Simulation summary

We ran TASK on wurtzite InSb (P63mc) (-3% equibiaxial strain in (0001)) and found that its theoretical Eg is 0.4 eV. In the lab, unstrained InSb (ZnS type, F-43m) shows a band gap of 0.17 eV (298 K).